Within optB88-vdW, a film, in (101̄0) orientation, of Zn₃RhCa₂ (approximately 9 Å thick, indexed in the ordered unit cell, with Ba on the outermost Ca sites) is found to have a work function of 2.10 eV.
Within HSE06 hybrid DFT, a neutral Y-on-Sc antisite in YScAs2O8 (I-4m2) (48-atom cell) is found to have a mean outward shift of the defect site's first shell of neighbours of 0.072 Å and a largest shift of a host atom of 0.074 Å.
Au at the Zn position in Zn₂TiHf (Fm3̄m, no. 225) (1/16 substitution) was studied in HSE06 hybrid DFT, where its density of states within about 0.4 eV of the Fermi level equals 0.435 states/eV per atom.
Within r2SCAN meta-GGA, a neutral missing S atom in Sn₃Zr₅S (P6₃/mcm, no. 193) (36-atom simulation cell) (remark: doubtful: the average over energy may be far from the value at the Fermi level itself, and can even change the other way) is found to have a density of states within about 0.4 eV of the Fermi level of 0.487 states/eV per atom.
Ni₂ScB₂C(100) surface (I4/mmm, no. 139) (8.4 Å thick) was studied in r2SCAN meta-GGA, where its density of states within about 0.2 eV of the Fermi level equals 0.561 states/eV per atom.
Within MACE-MPA-0 (machine-learned potential), Au at the Al position in CsCl-type AlIr (1/16 substitution) is found to have a substitution energy of 3.36 eV.
Ga at the Si position in PtCaSi (P2₁3, no. 198) (1/16 substitution) was studied in DFT-LDA, where its density of states within about 0.4 eV of the Fermi level equals 0.311 states/eV per atom.
Within TM, Lu at the Mn position in CrB-type MnB (25% Lu substitution) is found to have a density of states within about 0.4 eV of the Fermi level of 0.564 states/eV per atom, a spin polarisation near the Fermi level of 2.18 %, a net spin moment of the cell of 6.191 μB and a largest spin moment on one atom of 2.466 μB.
Within SOGGA, InZnNO (Pca2₁, no. 29) (remark: doubtful: it includes the strain energy of another functional's geometry) is found to have a formation energy of -0.69 eV per atom.
AlGa₂InP₄(112̄0) surface (P3m1, no. 156) (9.8 Å thick) was studied in PBEsol+D3(BJ), where its electron affinity equals 3.97 eV.
Within DFT (PBEsol), neutral antisite Pt on the Mn sublattice in Pt₂MnTa (P4/mmm, no. 123) (32-atom simulation cell) is found to have a density of states within about 0.4 eV of the Fermi level of 0.485 states/eV per atom, a spin polarisation near the Fermi level of -43.17 %, a net spin moment of the cell of 12.38 μB and a largest spin moment on one atom of 2.383 μB.
NiCuSrP₂(100) surface (I4̄m2, no. 119) (12.0 Å thick) was studied in HSEsol, where its calculated band gap equals 0.00 eV.
Within r2SCAN+rVV10, V2Al3 (P4/m) is found to have a density of states within about 0.2 eV of the Fermi level of 0.630 states/eV per atom.
Within r2SCAN meta-GGA, RhW(110) surface (P4/mmm, no. 123) (7.7 Å thick) is found to have a surface energy of 3.32 J/m².
Neutral antisite Nb on the W sublattice in WNb₂Si₆ (C222, no. 21) (36 atoms per supercell, pure elements as reference) was studied in DFT (PBEsol), where its formation energy equals -0.77 eV.
Within WC, a sheet of Cu2MoCl6 is found to have a calculated widest gap near the Fermi level of 0.678 eV and a calculated gap between filled and empty levels of 0.000 eV.
A neutral missing Al atom (site 4 of 4) in Al₄In₂AsSb₅ (P1, no. 1) (24 atoms per supercell, pure elements as reference) was studied in r2SCAN meta-GGA (remark: doubtful), where its formation energy equals 2.64 eV.
Pt3Cu2Al2 (R3m) was studied in WC (remark: doubtful: it includes the strain energy of another functional's geometry), where its formation energy equals -0.32 eV per atom.
Sr2IrCd2 (C2/m) was studied in DFT (PBEsol), where its density of states within about 0.4 eV of the Fermi level equals 0.504 states/eV per atom.
Within DFT-LDA, B at the P position (site 1 of 2) in La₅P₄S (C2/m, no. 12) (1/12 substitution) (remark: doubtful: it includes the strain energy of another functional's geometry) is found to have a substitution energy of 4.49 eV.
Within r2SCAN+SOC, ZrGd₂O₅(001) surface (Cmcm, no. 63) (5.4 Å thick) is found to have a largest spin moment on one atom of 6.723 μB and a largest orbital moment on one atom, in size of 0.005 μB.
Within rVV10, Sn₃Ge₂S₂Se₈ (Cm, no. 8) is found to have a volume of 25.0 Å³ per atom.
Cu₇PdPt₄ (P3̄m1, no. 164) was studied in DFT (PBEsol), where its density of states within about 0.4 eV of the Fermi level equals 0.430 states/eV per atom, its shear modulus (Hill average) equals 81.75 GPa, its Young's modulus (Hill average) equals 217.3 GPa, its elastic constant C11 equals 366.4 GPa, its elastic constant C12 equals 155.7 GPa and its elastic constant C13 equals 132.0 GPa.
Within r2SCAN meta-GGA, a neutral Pd vacancy (4-fold site) in PdAgO2 (P2/m) (24-atom cell, from the pure elements) is found to have a formation energy of 2.90 eV.
Within r2SCAN+SOC, SmKF₄ (Pnma, no. 62) is found to have a net magnetic moment of 0.83 μB per atom.
The neutral Tl self-interstitial in RhTlAgF₆ (P312, no. 149) (27-atom simulation cell) was studied in DFT (PBEsol), where its density of states within about 0.4 eV of the Fermi level equals 0.662 states/eV per atom, its spin polarisation near the Fermi level equals -26.49 %, its net spin moment of the cell equals 1.947 μB and its largest spin moment on one atom equals 0.335 μB.
Within rVV10, Cl at the S position (site 3 of 6) in Ge₃Bi₂S₆ (Cm, no. 8) (1/18 substitution) is found to have a substitution energy of -0.22 eV.
Within PET-MAD-S 1.6 (machine-learned potential), NbScSi (P4/nmm, no. 129) is found to have a volume of 18.5 Å³ per atom.
Within HSE06 hybrid DFT, PdFe₇B₄ (Amm2, no. 38) (widely separated impurity pair) (remark: doubtful: it includes the strain energy of another functional's geometry) is found to have an interaction energy of the pair (negative for attraction) of -0.012 eV.
Cl at the Ge position in cubic inverse perovskite Ca₃GeO (1/8 substitution) was studied in optPBE-vdW (remark: doubtful), where its net spin moment of the cell equals 0.346 μB and its largest spin moment on one atom equals 0.011 μB.
The (110) surface of Bi2Ge2O7 (C2/m) (5.7 Å film) was studied in EV93, where its calculated smallest direct gap equals 3.162 eV.
As measured, undoped CdS (sphalerite, F-43m) has a band gap of 2.42 eV (298 K). Within mTASK, Te substituting for Cd in zinc-blende CdS (F-43m) (1 in 16) is found to have a calculated widest gap near the Fermi level of 2.224 eV and a calculated gap between filled and empty levels of 2.224 eV.